{"formula": "tetragonal H2 K5 Pd1 Sb1", "sg": "P4/mmm", "xc": "r²SCAN with spin-orbit coupling", "band gap with spin-orbit coupling in r2SCAN [eV]": 0.30}
{"formula": "rhombohedral B1 H1 Hf1", "sg": "R-3m", "xc": "rev-vdW-DF2", "net magnetic moment [μB/atom]": 0.00}
{"formula": "cubic Ni1 Sc1", "sg": "Pm-3m", "xc": "r²SCAN", "spin polarisation of the current, negative for the minority spin [%]": 0.0, "lowest plasma frequency of any direction [eV]": 6.58, "highest plasma frequency of any direction [eV]": 6.58, "resistivity times mean free path [10⁻¹⁶ Ω m²]": 7.2, "resistivity times mean free path, along the best axis [10⁻¹⁶ Ω m²]": 7.2, "resistivity times mean free path, along the worst axis [10⁻¹⁶ Ω m²]": 7.2}
{"formula": "BaH(BH4)", "sg": "P63mc", "xc": "r²SCAN", "largest longitudinal piezoelectric stress coefficient [C/m²]": 0.63, "largest longitudinal piezoelectric strain coefficient [pC/N]": 38.6, "largest longitudinal piezoelectric voltage coefficient [mV m/N]": 370.2, "largest piezoelectric shear coefficient [pC/N]": 36.5, "hydrostatic piezoelectric coefficient [pC/N]": 19.5, "largest coupling of a longitudinal thickness vibration [%]": 15.6}
{"formula": "trigonal As2 Te1 Y3", "sg": "P-3m1", "xc": "r²SCAN", "phonon-limited resistivity at 300 K [μΩ cm]": 20.0}
{"formula": "tetragonal Ba1 I1 Pb1", "sg": "P4/nmm", "xc": "r²SCAN, for the best-conducting or the mean polarisation", "energy of the lowest plasmon for the best-conducting or the mean polarisation [eV]": 2.58}
{"formula": "Cu2CoAlO4", "sg": "P-3m1", "xc": "r²SCAN", "net magnetic moment [μB/atom]": 0.00}
{"formula": "tetragonal LiYO2", "sg": "I41/amd", "xc": "HSE06", "calculated least direct gap [eV]": 5.95}
{"formula": "orthorhombic CaBr2·H2O", "sg": "Imm2", "xc": "r²SCAN+rVV10", "change of the mean refractive index with pressure [10⁻³ per GPa]": 14.71, "largest stress-optic coefficient [per TPa]": 23.08, "largest acousto-optic figure of merit for longitudinal sound [10⁻¹⁵ s³/kg]": 11.2}
{"formula": "Mg(SCN)2", "sg": "P21/c", "xc": "r²SCAN", "formation energy [eV/atom]": -0.25}
{"formula": "hexagonal Mo1 S4 Se4 W3", "sg": "P-6m2", "xc": "r²SCAN+D4", "remark": "or more", "electron mass in the heaviest direction [mₑ]": 50}
{"formula": "dolomite-type BaTi(BO3)2", "case": "window: 120 400", "xc": "PBEsol", "strongest Raman line between 120 and 400 cm⁻¹ [cm⁻¹]": 370, "scattering efficiency of the strongest Raman line between 120 and 400 cm⁻¹ [10⁻⁹ per cm and steradian]": 272.1, "scattering efficiency of all the Raman lines between 120 and 400 cm⁻¹, longitudinal ones aside [10⁻⁹ per cm and steradian]": 537.6, "share of the strongest Raman line between 120 and 400 cm⁻¹ in the spectrum's area [%]": 27, "highest vibration at Γ, without the longitudinal shift [cm⁻¹]": 1220}
{"formula": "orthorhombic B2 K1 O6 Ta1", "sg": "Pmn21", "xc": "r²SCAN+rVV10", "formation energy [eV/atom]": -2.79}
{"formula": "rhombohedral Li3 S3 Sb1", "sg": "R3m", "xc": "HSE06", "net magnetic moment [μB/atom]": 0.00}
{"formula": "tetragonal As3 Si1 Zr2", "sg": "P-4m2", "xc": "r²SCAN+rVV10", "width of the hyperbolic range of photon energy [eV]": 0.00, "chroma C*": 2, "lightness L*": 75, "redness a*": 0.00, "yellowness b*": -2, "least plasma energy over polarisations [eV]": 1.79}
{"formula": "tetragonal B2 Co2 Zr1", "sg": "I4/mmm", "xc": "r²SCAN", "formation energy [eV/atom]": -0.61}
{"formula": "tetragonal Al1 Rb1 Si1 Te4", "sg": "P4/nbm", "xc": "evGW0 from r²SCAN", "least direct gap by evGW0 [eV]": 2.62}
{"formula": "rhombohedral B1 O3 Tl1", "sg": "R-3c", "xc": "HSE06", "volume [Å³/atom]": 11.4}
{"formula": "tetragonal F1 I1 Pb1", "sg": "P4/nmm", "xc": "r²SCAN+rVV10", "density [g/cm³]": 7.43, "energy above competing phases [meV/atom]": -15, "cohesive energy [eV/atom]": 3.50}
{"formula": "hexagonal B1 Ni4 Y1", "sg": "P6/mmm", "xc": "r²SCAN", "volume [Å³/atom]": 12.2}
{"formula": "RbAsH2", "sg": "Amm2", "xc": "r²SCAN", "net magnetic moment [μB/atom]": 0.00}
{"formula": "tetragonal H4 Pd5", "sg": "I4/m", "xc": "PET-OMAD, quasi-harmonic to first order, on a structure that the potential relaxed and DFT didn't", "mean linear thermal expansion at 300 K by a learned potential [10⁻⁶/K]": 10.6, "mean linear thermal expansion from 300 to 1000 K by a learned potential [10⁻⁶/K]": 11.4, "mean Grüneisen parameter at 300 K by a learned potential": 1.56, "thermal pressure coefficient at 300 K by a learned potential [MPa/K]": 5.72, "thermal expansion along a at 300 K by a learned potential [10⁻⁶/K]": 9.9, "thermal expansion along b at 300 K by a learned potential [10⁻⁶/K]": 9.9}
{"formula": "rhombohedral Os3 Ru1 Si4", "sg": "R3", "xc": "r²SCAN with spin-orbit coupling", "band gap with spin-orbit coupling in r2SCAN [eV]": 0.26}
{"formula": "hexagonal As1 Pd1 Ra1", "sg": "P63/mmc", "xc": "r²SCAN", "formation energy [eV/atom]": -0.95}
{"formula": "hexagonal Al1 B6 Mg2", "sg": "P6/mmm", "xc": "PBEsol with the coupling to phonons", "Sommerfeld coefficient γ [mJ/(mol K²)]": 4.92}
{"formula": "trigonal Br2 P1 Sc2", "sg": "P-3m1", "xc": "r²SCAN+rVV10", "density [g/cm³]": 4.01, "energy above competing phases [meV/atom]": -70, "cohesive energy [eV/atom]": 4.87, "states at Fermi level [per eV per atom]": 0.29}
{"formula": "beta-Sn2P2O7", "sg": "P-1", "xc": "r²SCAN with independent particles and HSE06's gap, at 589 nm", "birefringence at 589 nm, if that lies below the direct gap": 0.056, "refractive index at 589 nm, if that lies below the direct gap": 1.84}
{"formula": "rhombohedral As1 Pb2 S2 Zr2", "sg": "R-3m", "xc": "r²SCAN+rVV10", "volume [Å³/atom]": 24.6}
{"formula": "cubic Co1 H6 K2 Tl1", "sg": "Fm-3m", "xc": "HSE06", "calculated least direct gap [eV]": 2.58}
{"formula": "tetragonal Ca1 La5 Sn2", "sg": "I4/mmm", "xc": "PBEsol with the coupling to phonons", "Sommerfeld coefficient γ [mJ/(mol K²)]": 34.82}
{"formula": "rhombohedral In3 P3 S4 Sn4", "sg": "R3m", "xc": "r²SCAN", "electronic permittivity": 16.62}
{"formula": "Ba2GaSbS5", "sg": "Pnma", "case": "gap: HSE06", "xc": "the Bethe-Salpeter equation (on r²SCAN's bands)", "binding energy of the lowest singlet exciton by the Bethe-Salpeter equation [eV]": 0.282, "height of the first bright exciton above the lowest singlet [meV]": 14, "separation of the lowest singlet from the first that isn't dark [meV]": 14, "total oscillator strength of the first bright exciton [per nm³]": 1.01, "best-polarised oscillator strength of the first bright exciton [per nm³]": 3.0, "height of the lowest singlet exciton above the lowest triplet [meV]": 249.8}